DFT results

Calculations on the (010) surface of SiGe2N4 (space group P21/m) (7.6 Å film) with WC yield an ionization energy of 5.8 eV. Calculations on a (100) slab of Sr4As2O (space group I4/mmm, no. 139) (12.2 Å thick layer) with r2SCAN yield an ionization energy of 2.7 eV.